DFT results

rhombohedral Fe₂OsB₃ (space group #155) / RPA@r2SCAN / enthalpy of formation -0.1 eV per atom
rhombohedral Cd₂Hg₃S₅ (space group #160), uniaxial strain ε = -2.4% along [11̄00] / HSE06 hybrid DFT / mean atomic volume 26 Å3/atom
CuMoO₄-III (space group #2), (001) in-plane biaxial strain of -1% / GGA-PBEsol / DOS within ~0.4 eV of E_F 0.330 states/eV per atom / largest on-site spin moment 0.000 μB
beta-ZnB₄O₇ / HSE06 hybrid DFT / theoretical minimum direct band gap 7.794 eV
CoPt3 (space group I4/mmm) / DFT-LDA / uniaxial magnetocrystalline anisotropy constant K_u (positive for easy axis) 8.941 MJ/m³ / element-resolved orbital moment for the most magnetic element 0.002 μB / Hill-averaged Poisson ratio 0.333 / aggregate compressional wave velocity V_P 4.702 km s⁻¹ / speed of sound (shear waves, polycrystal) 2.353 km s⁻¹ / Debye characteristic temperature from elastic data 328.0 K; vs lab value: CoPt3 (phase not stated): magnetic anisotropy constant = 0.38 MJ/m³ (uniaxial perpendicular Ku, polycrystalline MBE film grown on silica at 300 C)
tetragonal Ru₂Al₃ (space group #139), pressure: 5 GPa / BEEF-vdW / mean atomic volume 13 Å3/atom
Zn2GeO4 (space group I-42d), at 2.5 GPa / HSE06+BSE / n_BSE(589 nm) 1.919; vs lab value: Zn2GeO4 (R-3) at ambient pressure: refractive index = 1.802 (at 589 nm, greatest principal value)
Co3Ga2Al (space group I4/mmm), I4/mmm order with 56% unlike pairs / MS-B86bl (remark: doubtful: it includes the strain energy of another functional's geometry) / total-energy difference E − E(ordered P4/mmm) -0.718 meV/atom
monoclinic Pd₂AlGe (space group #14) / PET-MAD-S 1.6 (machine-learned potential) / lowest zone-centre optic mode frequency (negative when imaginary) 49.84 cm-1
HfTiNbPb (space group P4mm) / r2SCAN meta-GGA / second-order elastic constant C13 86.46 GPa / second-order elastic constant C33 172.6 GPa / second-order elastic constant C44 67.02 GPa / Hill-averaged Poisson ratio 0.308 / aggregate compressional wave velocity V_P 4.189 km s⁻¹ / speed of sound (shear waves, polycrystal) 2.206 km s⁻¹
orthorhombic W₂IrPt (space group #47) / GGA-PBEsol / mean atomic volume 15 Å3/atom
monoclinic LaHO₂ (space group #11) / GGA-PBEsol / shear modulus (VRH average) 39.17 GPa / Young's modulus E in the Hill approximation 102.9 GPa / Hill-averaged Poisson ratio 0.314 / aggregate compressional wave velocity V_P 5.144 km s⁻¹ / speed of sound (shear waves, polycrystal) 2.679 km s⁻¹
orthorhombic SrMgSn₂Se₄ (space group #65) / r2SCAN-L / enthalpy of formation -1.1 eV per atom
tetragonal TaRhPtZn (space group #119) / PET-OMat-S (machine-learned potential) / enthalpy of formation -0.6 eV per atom
triclinic C₂₃H₆F₁₀O₂S₂ (space group #2), pressure: 2 GPa / HSE06+D3(BJ) / theoretical minimum direct band gap 1.706 eV
rhombohedral CdBeSSe (space group #160) / GGA-PBEsol / enthalpy of formation -0.6 eV per atom
tetragonal Cs₃NbO₈ (space group #121) / HSE06 hybrid DFT / enthalpy of formation -1.4 eV per atom
PbTi2ZrO6 (space group Fm-3m), at 8 GPa / r2SCAN meta-GGA (remark: doubtful) / magnetic moment per atom 0.2 Bohr magnetons per atom
monoclinic Hf₃S₅Se (space group #8), [010], [100] shear strain component = +2.25% / r2SCAN+D3(BJ) / harmonic mean of the directional hole effective masses 0.408 m0 / total energy per atom referenced to zero strain 0.848 meV/atom / shear component of the stress tensor 0.539 GPa
monoclinic Ba₂GeS₃ (space group #15) / rSCAN (remark: doubtful) / harmonic mean of the directional hole effective masses 1.753 m0
orthorhombic PdCuAsSeS (space group #36) / SevenNet-0 (machine-learned potential) / enthalpy of formation -0.3 eV per atom
Mn5Ge2 (space group C2/c) / GGA-PBEsol (remark: doubtful) / mean atomic volume 12 Å3/atom
double perovskite Sr2AlTaO6 (space group Fm-3m) / GGA-PBEsol / theoretical minimum direct band gap 3.609 eV
orthorhombic K₄Li₂AlGaP₄ (space group #23), (001) in-plane biaxial strain of +0.75% / r2SCAN meta-GGA / mean atomic volume 23 Å3/atom